Computed values

At the r²SCAN with HSE06 band edges level, K on the Tl site (K(Tl)) in TlKO2 (space group R-3m, #166) (remark: further charges may be stable) shows an unpaired-electron count n_unp at a net charge of -1 of 1 and an unpaired-electron count n_unp at a net charge of -2 of 0.00.
At the r²SCAN with HSE06 band edges level, interstitial Si in Lu2SiO5 (space group P21/c) shows an unpaired-electron count n_unp at a net charge of +4 of 0.00, an unpaired-electron count n_unp at a net charge of +2 of 0.00, an unpaired-electron count n_unp at a net charge of +1 of 1, an unpaired-electron count n_unp at a net charge of 0 of 0.00, an unpaired-electron count n_unp at a net charge of -1 of 1 and an unpaired-electron count n_unp at a net charge of -2 of 0.00.
According to r²SCAN with HSE06 band edges, a N vacancy (V(N)) in cubic antiperovskite BiCa3N (remark: further charges may be stable) has an unpaired-electron count n_unp at a net charge of +2 of 1 and an unpaired-electron count n_unp at a net charge of +1 of 0.00.
At the r²SCAN with HSE06 band edges level, Sn vacancy in Cu2ZnSnS4 (space group I-42m) shows an unpaired-electron count n_unp at a net charge of -1 of 1 and an unpaired-electron count n_unp at a net charge of -2 of 0.00.
According to r²SCAN with HSE06 band edges, the Bi self-interstitial (Bi(i)) in monoclinic Ti3Bi4O12 (remark: From another starting structure this defect rearranged the whole cell, so a lower form exists, its energies are upper limits, and its levels may be wrong) has an unpaired-electron count n_unp at a net charge of +5 of 0.00, an unpaired-electron count n_unp at a net charge of +4 of 1, an unpaired-electron count n_unp at a net charge of +3 of 0.00, an unpaired-electron count n_unp at a net charge of +1 of 0.00 and an unpaired-electron count n_unp at a net charge of -1 of 0.00.
According to r²SCAN with HSE06 band edges, a Li dopant on a Ca site (Li(Ca)) in TiSc2CaO6 (space group R3, #146) has an unpaired-electron count n_unp at a net charge of +1 of 0.00, an unpaired-electron count n_unp at a net charge of 0 of 1 and an unpaired-electron count n_unp at a net charge of -1 of 0.00.
According to r²SCAN with HSE06 band edges, a S dopant on an As site (S(As)) in RhAs2 (space group P21/c, #14) (4e site (0.16, 0.13, 0.82)) (remark: further charges may be stable) has an unpaired-electron count n_unp at a net charge of +1 of 0.00 and an unpaired-electron count n_unp at a net charge of 0 of 1.
At the r²SCAN+rVV10 with HSE06 band edges level, a H vacancy (V(H)) in C16H12N2O8 (space group P-1, #2) (2i Wyckoff site with reduced coordinates (0.24, 0.62, 0.99)) shows an unpaired-electron count n_unp at a net charge of +1 of 0.00 and an unpaired-electron count n_unp at a net charge of 0 of 1.
At the r²SCAN with HSE06 band edges level, a F dopant on an O site (F(O)) in kyanite-type Al2GeO5 (2i Wyckoff site with reduced coordinates (0.32, 0.12, 0.32)) shows an unpaired-electron count n_unp at a net charge of +1 of 0.00, an unpaired-electron count n_unp at a net charge of 0 of 1 and an unpaired-electron count n_unp at a net charge of -1 of 0.00.
According to r²SCAN+rVV10 with HSE06 band edges, a F dopant on a S site (F(S)) in Sr4SeS3 (space group C2/m, #12) (4i Wyckoff site with reduced coordinates (0.25, 0, 0.75)) has an unpaired-electron count n_unp at a net charge of +1 of 0.00 and an unpaired-electron count n_unp at a net charge of 0 of 1.
At the r²SCAN with HSE06 band edges level, Mg on Sc's site in orthorhombic LaScO3 (space group Pnma) shows an unpaired-electron count n_unp at a net charge of +1 of 0.00, an unpaired-electron count n_unp at a net charge of 0 of 1 and an unpaired-electron count n_unp at a net charge of -1 of 0.00.
At the r²SCAN with HSE06 band edges level, the O self-interstitial (O(i)) in GaIn7O12 (space group C2/c, #15) (remark: further charges may be stable) shows an unpaired-electron count n_unp at a net charge of +2 of 0.00, an unpaired-electron count n_unp at a net charge of +1 of 1, an unpaired-electron count n_unp at a net charge of 0 of 0.00 and an unpaired-electron count n_unp at a net charge of -2 of 0.00.
According to r²SCAN with HSE06 band edges, a N dopant on a Sb site (N(Sb)) in half-Heusler RuVSb has an unpaired-electron count n_unp at a net charge of +4 of 0.00 and an unpaired-electron count n_unp at a net charge of +3 of 1.
At the r²SCAN with HSE06 band edges level, Ge on S's site in Ag2BeGeS4 (space group I-4) shows an unpaired-electron count n_unp at a net charge of +2 of 0.00, an unpaired-electron count n_unp at a net charge of +1 of 1, an unpaired-electron count n_unp at a net charge of 0 of 0.00, an unpaired-electron count n_unp at a net charge of -1 of 1 and an unpaired-electron count n_unp at a net charge of -2 of 0.00.
At the r²SCAN+rVV10 with HSE06 band edges level, a Li dopant on a Cd site (Li(Cd)) in CdCsAsSe3 (space group P21/c, #14) (remark: further charges may be stable) shows an unpaired-electron count n_unp at a net charge of 0 of 1 and an unpaired-electron count n_unp at a net charge of -1 of 0.00.
According to r²SCAN with HSE06 band edges, Mg on the Sr site (Mg(Sr)) in MgSr2H6 (space group P-3m1, #164) has an unpaired-electron count n_unp at a net charge of +2 of 0.00, an unpaired-electron count n_unp at a net charge of 0 of 0.00, an unpaired-electron count n_unp at a net charge of -1 of 1 and an unpaired-electron count n_unp at a net charge of -2 of 0.00.
According to r²SCAN with HSE06 band edges, a F dopant on an O site (F(O)) in Hf3SiO8 (space group I-42m, #121) (8i Wyckoff site with reduced coordinates (0.19, 0.19, 0.16)) (remark: further charges may be stable) has an unpaired-electron count n_unp at a net charge of +1 of 0.00 and an unpaired-electron count n_unp at a net charge of 0 of 1.
At the r²SCAN with HSE06 band edges level, a Zr dopant on an Y site (Zr(Y)) in Y2OS2 (space group P21/c, #14) (4e site (0.08, 0.14, 0.32)) (remark: further charges may be stable) shows an unpaired-electron count n_unp at a net charge of +1 of 0.00 and an unpaired-electron count n_unp at a net charge of 0 of 1.
According to r²SCAN with HSE06 band edges, a C dopant on a P site (C(P)) in NaP (space group P212121, #19) (Wyckoff position 4a (0.11, 0.56, 0.53)) has an unpaired-electron count n_unp at a net charge of +1 of 0.00, an unpaired-electron count n_unp at a net charge of 0 of 1 and an unpaired-electron count n_unp at a net charge of -1 of 0.00.
According to r²SCAN+rVV10 with HSE06 band edges, Tl on the Se site (Tl(Se)) in Tl3BSe3 (space group P21/m, #11) (2e site (0.31, 0.25, 0.55)) (remark: further charges may be stable) has an unpaired-electron count n_unp at a net charge of +3 of 0.00, an unpaired-electron count n_unp at a net charge of +1 of 0.00 and an unpaired-electron count n_unp at a net charge of 0 of 1.
According to r²SCAN with HSE06 band edges, a Cr dopant on a Mg site (Cr(Mg)) in trirutile-type Ta2MgO6 has an unpaired-electron count n_unp at a net charge of +4 of 0.00, an unpaired-electron count n_unp at a net charge of +3 of 1, an unpaired-electron count n_unp at a net charge of +2 of 2, an unpaired-electron count n_unp at a net charge of +1 of 3 and an unpaired-electron count n_unp at a net charge of 0 of 4.
At the r²SCAN with HSE06 band edges level, Ce on Li's site in Li3BO3 (space group P21/c) (site 4e at 0.01 0.23 0.48) (remark: further charges may be stable) shows an unpaired-electron count n_unp at a net charge of +3 of 0.00, an unpaired-electron count n_unp at a net charge of +2 of 1, an unpaired-electron count n_unp at a net charge of +1 of 2, an unpaired-electron count n_unp at a net charge of 0 of 1 and an unpaired-electron count n_unp at a net charge of -2 of 1.
At the r²SCAN+rVV10 with HSE06 band edges level, a H vacancy (V(H)) in CsSbH2Cl8 (space group P-1, #2) shows an unpaired-electron count n_unp at a net charge of +1 of 0.00, an unpaired-electron count n_unp at a net charge of 0 of 1 and an unpaired-electron count n_unp at a net charge of -1 of 0.00.
At the r²SCAN with HSE06 band edges level, Li on Zn's site in CdZn3S4 (space group P-43m) (remark: further charges may be stable) shows an unpaired-electron count n_unp at a net charge of 0 of 1 and an unpaired-electron count n_unp at a net charge of -1 of 0.00.